Simulation summary

At the r²SCAN level, MnSiSb2 (No. 156) shows an average DOS within approximately ±0.2 eV of the Fermi level of 0.378 states/eV per atom, an avg. Fermi velocity v_F of 5.116 10⁵ m/s, a spin polarization near the Fermi level of -29.43 % and a largest local spin magnetic moment μ_spin of 3.794 μB.
According to GGA-PBEsol, RhCo4 (No. 166) (+1.5% axial strain along [0001] at fixed cross-section) has an average DOS within approximately ±0.2 eV of the Fermi level of 1.272 states/eV per atom, a spin polarization near the Fermi level of -45.12 %, a largest local spin magnetic moment μ_spin of 1.739 μB, an energy relative to the unstrained structure of 3.108 meV per atom and a tension-positive uniaxial stress of 6.380 GPa.
According to LDA, TaV2CN2 (No. 38) (-2.4% (001) biaxial strain, out-of-plane dimension fixed) has an average DOS within approximately ±0.2 eV of the Fermi level of 0.557 states/eV per atom.
According to vdW-DF2, Hf2TiN2O (No. 139) has an average DOS within approximately ±0.2 eV of the Fermi level of 0.485 states/eV per atom.
According to GGA-PBE, HfTaO4 (No. 65) has an average DOS within approximately ±0.2 eV of the Fermi level of 0.438 states/eV per atom and a relative energy E_rel (reference: R-3m structure) of -139.1 meV per atom.
According to PW91, Sn2S3Se (No. 156) (remark: doubtful) has an average DOS within approximately ±0.2 eV of the Fermi level of 0.161 states/eV per atom.
At the GGA-PBEsol level, IrCo2 (C2/c) shows an average DOS within approximately ±0.2 eV of the Fermi level of 1.327 states/eV per atom, a spin polarization near the Fermi level of 1.17 % and a largest local spin magnetic moment μ_spin of 1.576 μB.
At the LDA level, SnGe (Imm2) (+2% biaxial strain in the (010) plane) (remark: doubtful) shows an average DOS within approximately ±0.2 eV of the Fermi level of 0.139 states/eV per atom.
At the vdW-DF-cx level, 3R-niobium disulfide shows an average DOS within approximately ±0.2 eV of the Fermi level of 0.878 states/eV per atom, an avg. Fermi velocity v_F of 2.443 10⁵ m/s, a directionally averaged bare plasma frequency of 3.139 eV, a basal-plane Drude plasma energy ħω_p of 3.619 eV, an ω_p ∥ c of 1.833 eV and an orientation-averaged ρλ product of 14.60 10⁻¹⁶ Ω m².
According to AM05, Bi2RuFeO6 (No. 12) has an average DOS within approximately ±0.2 eV of the Fermi level of 0.598 states/eV per atom, a spin polarization near the Fermi level of -33.13 % and a largest local spin magnetic moment μ_spin of 3.195 μB.
According to GGA-PBEsol, Zn3Ga (No. 71) (+2% biaxial strain parallel to (001)) has an average DOS within approximately ±0.2 eV of the Fermi level of 0.295 states/eV per atom and an avg. Fermi velocity v_F of 12.79 10⁵ m/s.
According to WC, HfTi3Si4 (Pmmm) has an average DOS within approximately ±0.2 eV of the Fermi level of 0.539 states/eV per atom.